DFT results

Q: What does PBEsol ΔSCF on r2SCAN+rVV10 geometries give for a surface Ti atom (bonded to 5 N, and to Cl of the adsorbate; level with the adsorbate-free surface's top heavy atom; one of 4 alike) beside intact adsorbed MoCl5 on bare TiN(100) (coverage 0.86 per nm²) (remark: its lab check passed, but had no case like this; may be in another magnetic state; its calibration, in a metal, may not carry over)?
A: The binding energy Eb of the titanium 2p3/2 level with respect to the Fermi energy after calibration to one experimental line is 454.84 eV.